1. PdSe (#194): r2SCAN+rVV10 (remark: with most of the surface rearranged) particle elongation (Gibbs–Wulff construction) 1.07, flatness of the equilibrium crystal shape 1, percentage area of the main crystallographic form in the equilibrium habit 35 %, weighted surface energy of the Wulff shape 0.727 J/m2, formation energy ΔEf for a 5 nm crystallite -0.206 eV per atom, sphericity of the Wulff shape 0.96
2. SrBi2Se4 (R-3m): r2SCAN+rVV10 particle elongation (Gibbs–Wulff construction) 1, flatness of the equilibrium crystal shape 3.312, percentage area of the main crystallographic form in the equilibrium habit 61 %, weighted surface energy of the Wulff shape 0.29 J/m2, formation energy ΔEf for a 5 nm crystallite -0.875 eV per atom, sphericity of the Wulff shape 0.72
3. Fe5Ni4 (#139): r²SCAN particle elongation (Gibbs–Wulff construction) 1.04, flatness of the equilibrium crystal shape 1, percentage area of the main crystallographic form in the equilibrium habit 45 %, weighted surface energy of the Wulff shape 2.365 J/m2, formation energy ΔEf for a 5 nm crystallite 0.157 eV per atom, sphericity of the Wulff shape 0.96
4. Rb2SiAs2 (#72): r2SCAN+rVV10 particle elongation (Gibbs–Wulff construction) 1.737, flatness of the equilibrium crystal shape 1.11, percentage area of the main crystallographic form in the equilibrium habit 36 %, weighted surface energy of the Wulff shape 0.33 J/m2, formation energy ΔEf for a 5 nm crystallite -0.496 eV per atom, sphericity of the Wulff shape 0.88
5. LaMg2Ni9 (R-3m): r²SCAN particle elongation (Gibbs–Wulff construction) 1.05, flatness of the equilibrium crystal shape 1, percentage area of the main crystallographic form in the equilibrium habit 33 %, weighted surface energy of the Wulff shape 1.78 J/m2, formation energy ΔEf for a 5 nm crystallite -0.010 eV per atom, sphericity of the Wulff shape 0.98
6. HfSi2O6 (#15): r²SCAN particle elongation (Gibbs–Wulff construction) 1.229, flatness of the equilibrium crystal shape 1.02, percentage area of the main crystallographic form in the equilibrium habit 44 %, weighted surface energy of the Wulff shape 1.06 J/m2, formation energy ΔEf for a 5 nm crystallite -3.141 eV per atom, sphericity of the Wulff shape 0.86
7. InHf3N2 (#194): r2SCAN+rVV10 particle elongation (Gibbs–Wulff construction) 1.09, flatness of the equilibrium crystal shape 1, weighted surface energy of the Wulff shape 2.009 J/m2, formation energy ΔEf for a 5 nm crystallite -1.199 eV per atom, sphericity of the Wulff shape 0.94
8. Sr3Sc4O9 (#146): r²SCAN particle elongation (Gibbs–Wulff construction) 1.06, sphericity of the Wulff shape 0.915
9. stannite Cu2CdGeSe4: r2SCAN+rVV10 particle elongation (Gibbs–Wulff construction) 1, flatness of the equilibrium crystal shape 1.35, weighted surface energy of the Wulff shape 0.57 J/m2, formation energy ΔEf for a 5 nm crystallite -0.296 eV per atom, sphericity of the Wulff shape 0.94
10. LaCu4 (I-4m2): r²SCAN particle elongation (Gibbs–Wulff construction) 1, flatness of the equilibrium crystal shape 1.02, percentage area of the main crystallographic form in the equilibrium habit 21 %, weighted surface energy of the Wulff shape 1.273 J/m2, formation energy ΔEf for a 5 nm crystallite 0.020 eV per atom, sphericity of the Wulff shape 0.98
11. layered perovskite Li2SrTa2O7 (#139): r²SCAN particle elongation (Gibbs–Wulff construction) 1, flatness of the equilibrium crystal shape 1.13, percentage area of the main crystallographic form in the equilibrium habit 33 %, weighted surface energy of the Wulff shape 1.07 J/m2, formation energy ΔEf for a 5 nm crystallite -2.941 eV per atom, sphericity of the Wulff shape 0.89
12. Zr4SiC3 (#194): r²SCAN particle elongation (Gibbs–Wulff construction) 1.25, flatness of the equilibrium crystal shape 1, percentage area of the main crystallographic form in the equilibrium habit 57 %, weighted surface energy of the Wulff shape 2.11 J/m2, formation energy ΔEf for a 5 nm crystallite -0.688 eV per atom, sphericity of the Wulff shape 0.91
13. ThNiSi (#109): r²SCAN particle elongation (Gibbs–Wulff construction) 1.1, flatness of the equilibrium crystal shape 1, weighted surface energy of the Wulff shape 1.513 J/m2, formation energy ΔEf for a 5 nm crystallite -0.598 eV per atom, sphericity of the Wulff shape 0.94
14. Pd5Hg3 (#65): r²SCAN particle elongation (Gibbs–Wulff construction) 1.03, flatness of the equilibrium crystal shape 1.03, weighted surface energy of the Wulff shape 1.096 J/m2, formation energy ΔEf for a 5 nm crystallite -0.065 eV per atom, sphericity of the Wulff shape 0.93
15. YGaTeO6 (#163): r²SCAN particle elongation (Gibbs–Wulff construction) 1.03, flatness of the equilibrium crystal shape 1, percentage area of the main crystallographic form in the equilibrium habit 64 %, weighted surface energy of the Wulff shape 1.26 J/m2, formation energy ΔEf for a 5 nm crystallite -2.136 eV per atom, sphericity of the Wulff shape 0.936
16. YScIn (#194): r2SCAN+rVV10 particle elongation (Gibbs–Wulff construction) 1, flatness of the equilibrium crystal shape 1.02, percentage area of the main crystallographic form in the equilibrium habit 42 %, weighted surface energy of the Wulff shape 1.27 J/m2, formation energy ΔEf for a 5 nm crystallite -0.234 eV per atom, sphericity of the Wulff shape 0.95
17. Pt3Ge2 (Pnma): r²SCAN particle elongation (Gibbs–Wulff construction) 1.15, flatness of the equilibrium crystal shape 1.27, percentage area of the main crystallographic form in the equilibrium habit 23 %, weighted surface energy of the Wulff shape 1.21 J/m2, formation energy ΔEf for a 5 nm crystallite -0.283 eV per atom, sphericity of the Wulff shape 0.93
18. γ-Ca2SiO4 (Pnma): r²SCAN particle elongation (Gibbs–Wulff construction) 1.068, flatness of the equilibrium crystal shape 1.07, percentage area of the main crystallographic form in the equilibrium habit 27 %, weighted surface energy of the Wulff shape 1.17 J/m2, formation energy ΔEf for a 5 nm crystallite -3.201 eV per atom, sphericity of the Wulff shape 0.95
19. Ba(BF4)(PF6) (#189): r²SCAN (remark: with most of the surface rearranged) particle elongation (Gibbs–Wulff construction) 1.15, flatness of the equilibrium crystal shape 1, percentage area of the main crystallographic form in the equilibrium habit 49 %, weighted surface energy of the Wulff shape 0.27 J/m2, formation energy ΔEf for a 5 nm crystallite -3.272 eV per atom, sphericity of the Wulff shape 0.94
20. HfCl (R-3m): r2SCAN+rVV10 particle elongation (Gibbs–Wulff construction) 1, flatness of the equilibrium crystal shape 8.15, percentage area of the main crystallographic form in the equilibrium habit 81 %, weighted surface energy of the Wulff shape 0.36 J/m2, sphericity of the Wulff shape 0.49
21. zircon-type ScVO4: r²SCAN particle elongation (Gibbs–Wulff construction) 1.28, flatness of the equilibrium crystal shape 1, percentage area of the main crystallographic form in the equilibrium habit 46 %, weighted surface energy of the Wulff shape 0.746 J/m2, formation energy ΔEf for a 5 nm crystallite -3.065 eV per atom, sphericity of the Wulff shape 0.90
22. SrAg3As2 (C2/m): r2SCAN+rVV10 particle elongation (Gibbs–Wulff construction) 1.05, flatness of the equilibrium crystal shape 1.13, percentage area of the main crystallographic form in the equilibrium habit 17 %, weighted surface energy of the Wulff shape 0.818 J/m2, formation energy ΔEf for a 5 nm crystallite -0.310 eV per atom, sphericity of the Wulff shape 0.94
23. NaNb8O14 (#55): r²SCAN particle elongation (Gibbs–Wulff construction) 1.04, flatness of the equilibrium crystal shape 1.12, weighted surface energy of the Wulff shape 1.264 J/m2, formation energy ΔEf for a 5 nm crystallite -2.519 eV per atom, sphericity of the Wulff shape 0.94
24. CaBi2O6 (#162): r²SCAN particle elongation (Gibbs–Wulff construction) 1, flatness of the equilibrium crystal shape 1.07, percentage area of the main crystallographic form in the equilibrium habit 35 %, weighted surface energy of the Wulff shape 0.79 J/m2, formation energy ΔEf for a 5 nm crystallite -1.386 eV per atom, sphericity of the Wulff shape 0.96